Calculated properties

## bare W(110), F atom (bonded to W of the surface) of reacted hexafluorobutadiene (split into 3 × F (on W) and C4F3 (on W)), coverage 0.88 per nm²
RPBE ΔSCF on r²SCAN+rVV10 geometries results
remark: not checked against measurements; other products may be lower
ΔEB(F 1s) + Φ(adsorbate-free surface), relative to gaseous C4F6 F bonded to C at 1.31 Å: -6.12 eV